α-gallium nitride, manganese–calcium complex (Mn_Ga–Ca_Ga), charge +1, spin 1, about Cs symmetry, nucleus: Ga with 4 N at 1.91 to 2.02 Å, 3.25 Å from the atom with the most spin, mean of 2 alike by HSE (remark: the isotropic part lacks core polarization) => smallest-magnitude principal value of the ⁶⁹Ga hyperfine tensor 22.4 MHz, intermediate-magnitude principal value of the ⁶⁹Ga hyperfine tensor 22.7 MHz, ⁶⁹Ga A-tensor eigenvalue of largest magnitude 28.7 MHz
titanium disilicide (TiSi2) (Fddd, #70), scandium diffusing by the vacancy mechanism, at a Ti lattice site with a paired Ti vacancy, cell axes ordered a < b < c, rich limits bounded by the pure elements or by spontaneously forming vacancies, no competing compounds included by RPBE on r²SCAN geometries (remark: the same calculation in r2SCAN missed its lab check; an upper bound; diffusion in real samples may be far faster) => diffusion activation energy at the equilibrium vacancy concentration under Ti-rich conditions 7.37 eV, diffusion activation energy at the equilibrium vacancy concentration under Si-rich conditions 5.83 eV
ferroelectric Pca2_1 Hf0.5Zr0.5O2(001) film sandwiched between O-terminated RuO2(100) electrodes under short-circuit conditions, 8 cation planes thick, ordered alloy, rutile RuO2 strained to fit the film, abrupt single-domain model, polarization counted from cubic fluorite, with 1/2 O added and 1/2 H added for each outermost cation at its top interface, polarized away from the top interface, planes counted from the interface that the polarization points away from by r²SCAN+rVV10 (remark: not checked against measurements; the film became distorted at an interface) => mean cation Bader charge q_Bader in cation plane 1 2.65 e, mean cation Bader charge q_Bader in cation plane 2 2.68 e, mean cation Bader charge q_Bader in cation plane 3 2.67 e, mean cation Bader charge q_Bader in cation plane 4 2.67 e, mean cation Bader charge q_Bader in cation plane 5 2.67 e, mean cation Bader charge q_Bader in cation plane 6 2.67 e
cyclo[CCHCHCHCH]/Ir(111) with 3.9 N/nm² preadsorbed, simulation cell of 1.03 nm² in the surface plane by r²SCAN+rVV10//rev-vdW-DF2 (remark: the same calculation in rev-vdW-DF2 missed its lab check on clean surfaces) => formation energy with CH4(g) and H2(g) as reference states 5.66 eV, change in E_ads with respect to the pristine surface (positive = less strongly bound) 0.43 eV
ferroelectric Pca2_1 Hf0.5Zr0.5O2(001) film sandwiched between O-terminated IrO2(100) electrodes under short-circuit conditions, 8 cation planes thick, ordered alloy, rutile IrO2 strained to fit the film, abrupt single-domain model, polarization counted from cubic fluorite, with 1/2 O removed and 1/2 F added for each outermost cation at its top interface, polarized away from the top interface, at the interface that the polarization points toward by r²SCAN+rVV10 (remark: not checked against measurements; the film reconstructed here) => out-of-plane separation Δz between the film's outermost cations and the electrode's terminating plane 1.51 Å, interface-plane rumpling on the electrode side 0.51 Å, Q_Bader/A of the electrode's nearer half -2.32 e/nm², average Bader charge of the film's outermost O atoms -1.14 e, z(outermost O) − z(outermost cations) in the film (z pointing outward) 1.24 Å
non-crystalline In–Ga–Zn oxide with [In]:[Ga]:[Zn] = 2:1:3, O atom (bonded to 2 Ga and 1 Zn; to 1 Ga and 2 Zn without the defect; 3.24 Å from the defect) at interstitial H (charge -1; as a hydroxyl; nearest metals Ga at 2.3 Å, Zn at 2.6 Å, Ga at 2.6 Å, In at 2.8 Å and In at 2.8 Å) by HSE06 on r²SCAN geometries (remark: such values missed their lab check; a learned potential made the glass; metals trap two of the electrons, and in HSE06 such forms are almost never as stable as charge +1; includes a lasting rearrangement of the glass) => C_Q(¹⁷O) 6.03 MHz
Y-substituted AlN in the layered hexagonal phase, kept flat, with Y at 8.33% cation-site occupancy, epitaxially strained to the (0001) plane of the wurtzite phase at +1% biaxial strain, single Al44Y4N48 SQS by GGA-PBEsol (remark: the same calculation in HSE06 missed its lab check) => computed band-gap energy (counting any defect levels) 2.60 eV
diffusion of Co along the Cu(111)–α-Al2O3(0001) coincidence boundary, Al2O3 being Al-terminated, periodic interface cell with 13:4 surface cells, 13.9° between the lattices, Al2O3 strain -4.2% × -4.2% by RPBE (remark: the same calculation in r2SCAN missed its lab check; an idealized interface; the cell's two interfaces act on each other across the thin layer) => activation energy for migration of the Co–vacancy pair on Cu sites along [-101] 1.55 eV, activation energy for migration of the Co–vacancy pair on Cu sites along [1-21] 1.55 eV, energy barrier for Co interstitial or interstitialcy migration along [-101] 0.94 eV, energy barrier for Co interstitial or interstitialcy migration along [1-21] 0.94 eV
hafnon (hafnium silicate), vacancy–boron complex (V_O–B_Si), charge +2, spin 1/2, about Cs symmetry, nucleus: Si with 4 O at 1.62 to 1.63 Å, 3.34 Å from the atom with the most spin, mean of 2 alike by r²SCAN on HSE06 geometries (remark: the isotropic part lacks core polarization) => isotropic hyperfine constant a(²⁹Si) 3.50 MHz, ²⁹Si anisotropic HFCC A_aniso (A∥ = A_iso + 2A_aniso) -0.28 MHz
hydroxylated h-La2O3(0001) with 10.0 OH nm⁻², adsorbed product of the step O-AlMeCl* + H2O → O-AlCl(OH)* + CH4 (earlier: AlMe2Cl monomer binds at O-H and loses Me as CH4), adsorbate coverage of 0.83 per nm² by r²SCAN on r²SCAN+rVV10 geometries (remark: one of several forms of this termination; the surface is metastable, as it has a lower form; the product may have lower forms) => change in the vacuum energy level from the adsorbate-free to the adsorbate-covered surface 0.70 eV
fluorinated m-HfO2(-111) slab with 18.3 F atoms per nm² of surface, surface Hf atom (bonded to 3 O and 4 F, and to I of the adsorbate; 2.3 Å below the adsorbate-free surface's top heavy atom) beside intact adsorbed HfI4, adsorbate coverage of 0.76 per nm² by r²SCAN ΔSCF on r²SCAN+rVV10 geometries (remark: its lab check passed, but had no case like this; the surface is metastable, as it has a lower form; at best metastable, as a reacted form is lower; a bond of the surface opens; less sure for a transition metal in a compound) => initial-state Hf 4f7/2 chemical shift referenced to the substrate signal 0.89 eV
silicon (Si) (Fd-3m, #227), cleavage fracture on a (111) plane decorated with Ge_Si substitutional defects, Ge coverage of the plane 7.8 atoms nm⁻² or 1 per primitive 1×1 cell, no net cell charge, cleavage through a 2.36 Å interlayer gap by r²SCAN => unrelaxed E_sep (opening δ = 2.2 Å) 2.859 J m-2, unrelaxed cleavage energy at full separation 2.992 J m-2
an extra Ag atom in amorphous HfO2, mean over cells' lowest sites by r²SCAN (remark: not checked against measurements; a learned potential made the glass; charge or spin leaves the guest in some cells) => ε(+2/+1) − Ev 0.22 eV
GeO2(110) (rutile, initially clean) following 1:2 O-to-Cl exchange of 1.9 O/nm², reaction O(surface) + 2 HCl(g) → 2 Cl(surface) + H2O(g), lateral cell area of 1.07 nm² by r²SCAN+rVV10 (remark: not checked against measurements; sensitive to the slab's thickness) => mean energy change of the reaction on going from zero to this coverage -1.25 eV, average reaction energy from 0.9 per nm² to this coverage -1.24 eV
gaseous SiMe3(NHMe), name: trimethyl(methylamino)silane by binary-encounter-Bethe (BEB) theory on G0W0 levels//ωB97X-D3(BJ) (remark: not checked against measurements) => electron energy at the peak of the ionisation cross section 70 eV
CO-precovered Ru(0001) (5.9 CO per nm²) with adsorbed RuO4, simulation cell of 1.02 nm² in the surface plane by rev-vdW-DF2 (remark: an adsorbed state may be short-lived; it may split as it lands) => nearest-neighbour distance from adsorbate Ru to surface Ru 2.48 Å
amorphous indium gallium oxide with an atomic In:Ga ratio of 2:1, In atom (with a share of the trapped electrons; neighbours O at 2.05, 2.20, 2.28 and 2.52 Å; nearest metal In at 2.97 Å; 1.61 Å from the defect) at an O vacancy with one H 4.1 Å away (charge -1; as H on metal; the missing O was bonded to 1 In and 2 Ga; the metals nearest to the vacant site are In at 1.6 Å, In at 1.6 Å, In at 2.9 Å, In at 3.2 Å and Ga at 3.5 Å) by LAK ΔSCF on r²SCAN geometries (remark: not checked against measurements; a learned potential made the glass; metals trap two of the electrons, and in HSE06 such forms are almost never as stable as charge +1; without the cell's charged background, about 0.2 eV higher per unit of positive charge) => In 3d XPS binding energy shift vs. the mean over In atoms in the defect-free film -0.24 eV
Re substituting for Pd in amorphous Pd80Si20, sample mean, one value per site by r²SCAN (remark: this method missed its lab check; a learned potential made the glass; some hops differ from the host atom's; only 1 site gave a value; sites were chosen for an easy hop of the host's atom) => vacancy-hop activation energy relative to Pd self-diffusion (migration barrier difference minus binding energy) 0.29 eV
Mn substituting for Ru at the coincidence interface of RuAl(110) with Ta-terminated WC-type TaN(0001), one solute atom per 1.51 nm², matched at 6:10 surface cells, rotated by 24.7°, TaN strained by 1.6% and -0.5% by r²SCAN (remark: not checked against measurements; an idealized interface, with no sites tried inside the TaN) => segregation energy at the most stable site, relative to a substitutional site in bulk RuAl (negative = favorable segregation) 0.12 eV
YF3(010) facet, reaction Y(HCOO)* + F* + HCOOH(g) → Y(HCOO)2* + HF(g) at a top Y atom (originally bonded to 8 F), lateral cell area of 1.66 nm² by ωB97M-V//r²SCAN+rVV10 (remark: not checked against measurements) => ΔE_uptake of the ligand -0.29 eV
C-type yttrium oxide, oxygen–oxygen complex (O_i–O_i), charge -1, spin 1/2, about C1 symmetry, nucleus: O with 1 O at 1.46 Å and 3 Y at 2.29 to 2.40 Å, part of the defect, 4.46 Å from the atom with the most spin by r²SCAN on HSE06 geometries (remark: this charge is never the stable one; in a test radical the isotropic part was over 25% off the all-electron value) => isotropic ¹⁷O HFCC -1.57 MHz, axial component of the ¹⁷O hyperfine tensor, (A∥ − A_iso)/2 -0.88 MHz
non-crystalline In–Ga–Zn oxide with [In]:[Ga]:[Zn] = 3:1:1, O atom (bonded to 2 In and 1 Zn; to 2 In and 2 Zn without the defect; 3.19 Å from the defect) at an O vacancy (charge +2; the missing O was bonded to 2 In and 2 Zn; nearest metals Zn at 2.1 Å, In at 2.2 Å, In at 2.4 Å, Zn at 3.1 Å and In at 3.8 Å) by r²SCAN (remark: not checked against measurements; a learned potential made the glass; without the cell's charged background, about 0.2 eV higher per unit of positive charge; with the core hole its sign may differ) => initial-state O 1s core-level binding energy shift relative to the O average in the defect-free film -0.50 eV, change in the atom's initial-state O 1s binding energy on introducing the defect -0.74 eV
otherwise hydrogen-covered germanium (001)-(2×1) surface, reaction SnH3* + H* → SnH2* + H2(g) (elimination from an adsorbed fragment; the group's H leaves with the other site's H) at the two atoms of one dimer (Ge-SnH3 and Ge-H), 2.56 nm² slab cell by HSE06-D3(BJ)//r²SCAN+rVV10 with a ωB97M-V cluster correction (remark: not checked against measurements) => barrier height 1.80 eV
B4 zinc oxide, vacancy–magnesium complex (V_O–Mg_Zn), total magnetic moment 1 μB for q = +1 and 0 μB for q = 0 by r²SCAN (remark: one charge is never the lowest (negative U); the pair isn't bound at some charges; from an extrapolated curve; such values missed their lab check) => relaxation energy in charge state +1, from the equilibrium geometry of charge state 0 0.86 eV, Huang–Rhys factor in charge state +1, starting from the geometry of charge state 0 53
p(2×2) buckled-dimer model of the bare Si0.5Ge0.5(100) surface, one impact of a neutral 50 eV Ar atom, normal incidence, impact parameters 0.68 Å to Ge (4.4 Å deep) and 1.25 Å to Si (5.8 Å deep), slab at 0 K, depth measured from the topmost host atom, positive inward by r²SCAN molecular dynamics (remark: one trajectory, not a mean) => projectile nearest-neighbour distance after 0.8 fs 3.80 Å, projectile nearest-neighbour distance after 5 fs 3.30 Å, projectile nearest-neighbour distance after 9.2 fs 2.86 Å, projectile nearest-neighbour distance after 13.4 fs 2.52 Å, projectile nearest-neighbour distance after 17.7 fs 2.32 Å, projectile nearest-neighbour distance after 22 fs 2.33 Å
SiClCH2CHCH2(ads) → SiCH2CHCH2(ads) + Cl(ads) on CoSi2(110) with mixed Co/Si termination by harmonic transition-state theory on r²SCAN+rVV10//rev-vdW-DF2 (remark: the same calculation in rev-vdW-DF2 missed its lab check on barriers) => log10 of the reverse reaction rate per site in s⁻¹ at unit coverages and 300 °C 7.9
amorphous Si4O5N2 network, reaction Si-O + HBr → Si-Br + H-O of one molecule with one Si-O bond, via the lowest-energy TS located among the bonds studied by rev-vdW-DF2 on r²SCAN+rVV10 geometries (remark: barely checked against measurements; a learned potential made the glass; probably about 0.2 eV too low, to judge by coupled cluster on molecules) => Ea (from the molecule's lowest state next to the bond) 0.38 eV
subsurface F_i below the stepped Rh(211) surface, 1.4 F/nm², most stable site at a depth of 2.15–4.3 Å by rev-vdW-DF2 (remark: metastable, as a structure with a displaced host atom lies lower) => greatest distance moved by a host atom 0.44 Å, energy cost of distorting the host lattice 2.79 eV
wurtzite beryllium oxide (P63mc, #186), antimony at the beryllium position (Sb_Be), +3 charge state, 1 × 10²⁰ defects per cm³, excluding phonon scattering by free carriers by r²SCAN + T-matrix and Boltzmann transport (remark: this method missed its lab check on dopants that give free carriers; the defect's scattering is probably a little low; its structure depends on the supercell's size) => mode-averaged phonon-defect scattering rate at ν = 3 THz 44 ns⁻¹, mode-averaged phonon-defect scattering rate at ν = 4 THz 700 ns⁻¹, mode-averaged phonon-defect scattering rate at ν = 6 THz 150 ns⁻¹, mode-averaged phonon-defect scattering rate at ν = 8 THz 150 ns⁻¹, mode-averaged phonon-defect scattering rate at ν = 12 THz 190 ns⁻¹, mode-averaged phonon-defect scattering rate at ν = 16 THz 200 ns⁻¹
180° wall with an (010) wall plane in the polar o-phase (Pca2_1) of Hf0.5Zr0.5O2, with the tetragonal pattern kept and the polar layers shifted by half a cell, cations ordered in planes that alternate along a by r²SCAN+rVV10 => average zirconium bond length within a domain 2.159 Å, average hafnium bond length within a domain 2.144 Å, lav(Zr), domain wall 2.193 Å, lav(Hf), domain wall 2.180 Å, mean bond length of Hf at the moving wall's transition state 2.193 Å, mean bond length of Zr at the moving wall's transition state 2.241 Å
amorphous indium zinc oxide with an atomic In:Zn ratio of 5:1, H atom (of a hydroxyl; nearest O at 0.983 and 1.95 Å; its O has In at 2.15 Å (which has 5 O), In at 2.23 Å (5 O), In at 2.44 Å (6 O)) at interstitial H (charge +1; as a hydroxyl; nearest metals In at 2.6 Å, In at 2.8 Å, In at 2.9 Å, In at 2.9 Å and In at 3.1 Å) by r²SCAN (remark: such values missed their lab check, which had only other elements; a learned potential made the glass) => quadrupolar coupling C_Q(²H) 0.244 MHz, asymmetry parameter of the nuclear quadrupole interaction 0.04
hydroxylated α-Al2O3 (0001) with a bridging OH density of 15.3 nm⁻², reaction O-H* + AsCl3 → O-AsCl2* + HCl (first ligand exchange), periodic cell with a 1.37 nm² cross section by transition-state theory on rev-vdW-DF2//r²SCAN+rVV10 (remark: r2SCAN+rVV10 missed its lab check on barriers) => log_10 r for barrier crossing from the gas phase (r in s⁻¹ per unoccupied site, p = 1 Torr, T = 300 °C) 4.0, log_10 r for barrier crossing from the gas phase (r in s⁻¹ per unoccupied site, p = 1 Torr, T = 400 °C) 3.5, log10(k/s⁻¹) from the adsorbed state at 100 °C 7.5, log10(k/s⁻¹) from the adsorbed state at 200 °C 8.5, log10(k/s⁻¹) from the adsorbed state at 300 °C 9.1, log10(k/s⁻¹) from the adsorbed state at 400 °C 9.5